Computed values

DFT (PBEsol) predicts that polar orthorhombic (Pca21) Hf0.5Zr0.5O2 with Ti on 6.25% of the cation sites ((001) thin film, in-plane biaxial strain +1%, one Hf15Zr15Ti2O64 quasirandom supercell, homogeneous ferroelectric switching with the path passing through the tetragonal polymorph) (remark: not checked against measurements; the tetragonal structure is distorted) has an energy of the polarization-reversed state with respect to the starting state, for a fixed dopant arrangement of 2.2 meV per formula unit and a Ps along c (ΔP/2) of 49.5 μC/cm2. DFT-LDA gives the polar Pca2₁ phase of HfO2 with 6.25 cat.% Y and 6.25 cat.% Ta (no applied stress, Hf28Y2Ta2O64 quasirandom supercell (one configuration), homogeneous reversal via polar-spacer layer interchange) (remark: not checked against measurements) an energy of the polarization-reversed state with respect to the starting state, for a fixed dopant arrangement of -1.6 meV per formula unit and a Ps along c (ΔP/2) of 56.4 μC/cm2. r2SCAN+rVV10 predicts that the polar Pca2₁ phase of Hf0.5Zr0.5O2 with 3.12 cat.% Mn and compensating vacancies on 1.56% of O sites (no applied stress, Zr16Hf15MnO63 quasirandom supercell (one configuration), homogeneous reversal via polar-spacer layer interchange) (remark: not checked against measurements) has an energy of the polarization-reversed state with respect to the starting state, for a fixed dopant arrangement of 16.2 meV per formula unit and a Ps along c (ΔP/2) of 50.9 μC/cm2. r2SCAN meta-GGA gives polar orthorhombic (Pca21) HfO2 with Al on 6.25% of the cation sites and compensating vacancies on 1.56% of the O sites ((001) film at -1% biaxial strain, one quasi-random Hf30Al2O63 cell, uniform polarization reversal with the polar and spacer layers swapping roles) (remark: not checked against measurements) an energy of the polarization-reversed state with respect to the starting state, for a fixed dopant arrangement of 25.7 meV per formula unit and a Ps along c (ΔP/2) of 46.2 μC/cm2.